We ran DFT-HSE06 on tetragonal PbAg2SiO4 in I-4 (4 GPa) and found that its calculated energy band gap is 2.6 eV. We ran DFT-HSE06 on rhombohedral RuTiO3 in R3c and found that its calculated energy band gap is 1.4 eV. When La2Rh3Al in R-3m is calculated with DFT-r2SCAN, the calculated energy band gap is 0.0 eV. When FeTeBr in R3m is calculated with rVV10 (remark: not the ground state), the cell volume per atom is 25 Å^3/atom. When Ge2SeTe in Cm (-1.5% biaxial strain in the (001) plane) is calculated with r²SCAN0, the calculated energy band gap is 1.3 eV. When trigonal AlInPAs in P3m1 is calculated with QSGW, the calculated energy band gap is 1.9 eV. We ran DFT-PBEsol on triclinic VNbHf2N4 in P-1 (P-1 ordering, 60% unlike pairs) and found that its cell volume per atom is 11 Å^3/atom. When Ni8B3C in P422 (-1.2% biaxial strain in the (110) plane) is calculated with HISS, the cell volume per atom is 8 Å^3/atom. We ran r²SCAN-L on Cd4SSeTe2 in Cmmm and found that its DOS within ~0.2 eV of E_F is 0.301 states/eV per atom. When monoclinic Ni2FeSe4 in C2/m (magnetic configuration: parallel) is calculated with DFT-PBEsol, the cell parameter a is 11.55 angstrom, the b-axis lattice constant is 3.567 angstrom, the lattice parameter c is 6.069 angstrom, the calculated density is 7.432 g/cm³ and the mean NN distance is 2.366 angstrom. When Sc3GeN in Pm-3m is calculated with DFT-PBEsol (remark: without LO-TO splitting), the maximum zone-center phonon frequency (no LO-TO splitting) is 556 cm-1. When orthorhombic Si2CGe in Pmc21 ((100) in-plane biaxial strain of -1.5%, no out-of-plane cell relaxation) is calculated with CHGNet 0.3.0 (machine-learned potential) (remark: doubtful: it relaxed to a cell whose proportions differ from the given one's by over 8%), the strain energy is 7.539 meV per atom and the average of the two in-plane principal stresses (tension taken as positive) is -5.746 GPa. When trigonal CaSbAsO6 in P-31m is calculated with GW (G0W0 from r²SCAN), the calculated minimum direct energy gap is 5.662 eV. We ran DFT-PBEsol on AgCu2Bi4 in R-3m (at 3 GPa) and found that its DOS within ~0.2 eV of E_F is 0.418 states/eV per atom. We ran SevenNet-0 (machine-learned potential) on tetragonal GaAlAu10Mg2 in P-4m2 (remark: without LO-TO splitting) and found that its maximum zone-center phonon frequency (no LO-TO splitting) is 217 cm-1. We ran DFT (LDA) on triclinic C14H10Br4FeS9 in P-1 (4 GPa) and found that its maximum site-projected spin moment is 3.482 μ_B.